HSE06 hybrid DFT run on 4H-SiC in P6_3mc, substitutional In on the Si site, 4H polytype, charge 0, spin 1/2, on the hexagonal site of Si, about C1 symmetry finished: sum of C atomic spin populations = 0.93 electrons, sum of In atomic spin populations = 0.04 electrons, sum of Si atomic spin populations = 0.03 electrons